Task: estimate the MACE-MPA-0 (machine-learned potential) result for Nb10FeRe (I4/mmm, tetragonal).
Answer: minimum optical phonon frequency ω_min at the Γ point (imaginary modes negative) 73.53 cm⁻¹

Task: estimate the PBEsol result for La2Ni2Al (Immm, orthorhombic).
Answer: minimum optical phonon frequency ω_min at the Γ point (imaginary modes negative) 84.24 cm⁻¹